Simulation summary

compound	space group	functional	mean Bader basin volume (Co) [Å³]	mean Bader basin volume (Br) [Å³]	mean Bader basin volume (F) [Å³]
CoBrF	C2/m	r²SCAN+U+rVV10	10.6	30.8	13.6